{"compound": "InI (010) [Cmcm]/SiO2 (01-11) [P3_221] stack", "method": "r2SCAN+rVV10", "closest atomic contact across the interface [Å]": 2.12}
{"compound": "TiAl (001) [P4/mmm]/BaSe (100) [Fm-3m] stack, coincidence cell 2", "method": "r2SCAN+rVV10", "closest atomic contact across the interface [Å]": 2.67, "interfacial dipole energy [eV]": 2.42}
{"compound": "Pt (111) [Fm-3m]/CaMg2Bi2 (0001) [P-3m1] stack", "method": "r2SCAN+rVV10", "closest atomic contact across the interface [Å]": 2.53, "interfacial dipole energy [eV]": 2.47}
{"compound": "W2C (010) [Pbcn]/InTaO4 (010) [P2/c] stack", "method": "r2SCAN+rVV10", "closest atomic contact across the interface [Å]": 2.13, "interfacial dipole energy [eV]": 0.780}
{"compound": "Cu (111) [Fm-3m]/NbBO4 (110) [I4_1/amd] stack", "method": "r2SCAN+rVV10", "closest atomic contact across the interface [Å]": 1.97}
{"compound": "Hf (0001) [P6_3/mmc]/WS2 (0001) [P6_3/mmc] stack", "method": "r2SCAN+rVV10", "closest atomic contact across the interface [Å]": 2.55, "interfacial dipole energy [eV]": 0.0255}
{"compound": "WS2 (0001) [P6_3/mmc]/C (110) [Fd-3m] stack", "method": "r2SCAN+rVV10", "closest atomic contact across the interface [Å]": 3.28}
{"compound": "Cu3Au (100) [Pm-3m]/WO3 (001) [P4/nmm] stack", "method": "r2SCAN+rVV10", "closest atomic contact across the interface [Å]": 2.05, "interfacial dipole energy [eV]": -1.55}